Computed values

At the r2SCAN level, intermetallic ZrTa$_{2}$Fe$_{3}$(101) (space group P4/mmm, No. 123) (11.6 Å film) shows a near-Fermi-level density of states (DOS, window half-width ≈ 0.2 eV) of 0.724 states/eV per atom, a spin polarisation near the Fermi level of 22.16 % and a maximum local spin moment of 2.811 μB.

According to LDA, intermetallic Au$_{3}$Zn(11-20) (space group P-6m2, No. 187) (4.4 Å film) has a near-Fermi-level density of states (DOS, window half-width ≈ 0.2 eV) of 0.346 states/eV per atom.

According to LAK, V$_{\mathrm{Al}}$[0] in zirconium aluminum antimonide (Zr$_{5}$Al$_{2}$Sb) (space group Fmmm, No. 69) (32-atom cell) (remark: doubtful: the average over energy may be far from the value at the Fermi level itself, and can even change the other way) has a near-Fermi-level density of states (DOS, window half-width ≈ 0.4 eV) of 0.937 states/eV per atom.

According to r2SCAN, V$_{\mathrm{Os}}$[0] in hafnium osmium phosphide (HfOsP) (space group P31m, No. 157) (27-atom cell, from the pure elements) has a formation enthalpy of 0.73 eV.

At the r²SCAN+rVV10 level, Au$_{\mathrm{Ag}}$ in intermetallic Ca$_{4}$MgAg (space group P4/mmm, No. 123) (1 in 4) shows a ΔE$_{sub}$ of -1.12 eV.

At the PBEsol level, indium monobismuthide(101) (space group P4/nmm, No. 129) (6.9 Å film) shows an electron work function of 4.03 eV.

At the rVV10 level, a 2D sheet of SbAsO$_{3}$ (space group P2$_{1}$/c, No. 14) (1 layer) shows an ionisation energy of 6.07 eV.

At the PET-OMat-S (machine-learned potential) level, Cd$_{2}$AgCu$_{3}$Si$_{2}$Te$_{8}$ (space group C2, No. 5) shows a v$_{t}$ (polycrystal) of 1.775 km/s and an elastic Debye temperature θ$_{D}$ of 191.6 K.

At the PBEsol level, intermetallic ScPt$_{2}$Zn$_{2}$Ga$_{2}$ (space group R-3m, No. 166) shows a cell volume per atom of 16.0 Å³/atom.

At the r2SCAN level, nickel germanide (Ni$_{3}$Ge) (space group Pmmn, No. 59) shows a near-Fermi-level density of states (DOS, window half-width ≈ 0.2 eV) of 0.621 states/eV per atom.

According to r2SCAN, a neutral vanadium antisite on the Pt site in intermetallic V$_{2}$RhPt (space group Cmmm, No. 65) (32-atom cell) has a near-Fermi-level density of states (DOS, window half-width ≈ 0.4 eV) of 0.926 states/eV per atom.

According to PET-OMat-S (machine-learned potential), V$_{\mathrm{S}}$[0] (next to 1 Sr and 3 Y) in ordered Sr$_{0.5}$Ca$_{0.5}$Y$_{2}$S$_{4}$ (space group R3m, No. 160) (28-atom cell, from the pure elements) has a formation enthalpy of 4.63 eV.

According to PBEsol, Al$_{\mathrm{Ga}}$ in zirconium gallium nitride (Zr$_{3}$GaN$_{2}$) (space group P6$_{3}$/mmc, No. 194) (1 in 6) has a near-Fermi-level density of states (DOS, window half-width ≈ 0.4 eV) of 0.445 states/eV per atom.

According to r2SCAN, V$_{\mathrm{W}}$[0] (site 3 of 3) in ordered W$_{0.75}$Mo$_{0.25}$S$_{0.5}$Te$_{1.5}$ (space group Pmm2, No. 25) (24-atom cell, from the pure elements) (remark: doubtful: it includes the strain energy of another functional's geometry) has a formation enthalpy of 2.31 eV.

According to r2SCAN, dilithium peroxide(010) (space group Pnma, No. 62) (9.8 Å film) has an electron affinity χ of 2.79 eV.

According to PBEsol+U, A-site-ordered perovskite Mn$_{4}$Cu$_{3}$CaO$_{12}$ (remark: doubtful: the moment doesn't fit the electron count, so bands are partly filled on this k-mesh) has a maximum local spin moment of 3.239 μB.

At the HSE06 level, a (010) slab of tin tantalum niobium oxide (SnTaNbO$_{6}$) (space group Cm, No. 8) (7.7 Å film) shows an ionisation energy of 6.85 eV.

According to HSE06, a (001) slab of ytterbium nickel phosphide (YbNi$_{4}$P$_{2}$) (space group P4$_{2}$/mnm, No. 136) (5.3 Å film) has a near-Fermi-level density of states (DOS, window half-width ≈ 0.2 eV) of 0.593 states/eV per atom.

At the PBEsol level, intermetallic ScHfZnIn(110) (space group P4mm, No. 99) (8.9 Å film) shows an electron work function of 3.81 eV.

According to OFR2, Sn substituting for Al in BeAl2SiN4 (space group I-42m) (1 in 16) has a calculated widest band gap in the vicinity of the Fermi level of 3.507 eV and a calculated highest occupied to lowest unoccupied eigenvalue gap of 0.000 eV.

According to PBEsol, barium monosulfide (space group F-43m, No. 216) has a longitudinal sound speed in the polycrystalline material of 3.232 km/s, a v$_{t}$ (polycrystal) of 1.046 km/s and an elastic Debye temperature θ$_{D}$ of 102.0 K.

According to vdW-DF3-opt1, Pd$_{\mathrm{Pt}}$ in CaF2-type platinum dialuminide (1 in 8) has a near-Fermi-level density of states (DOS, window half-width ≈ 0.4 eV) of 0.387 states/eV per atom.

At the optB86b-vdW level, full-Heusler AuBa$_{2}$Sb(110) (14.3 Å film) shows an ionisation energy of 3.33 eV.

At the PBEsol level, the (11-20) surface of Hf2ZrTiN4 (space group R-3m) (6.3 Å film) shows an electron work function of 3.25 eV.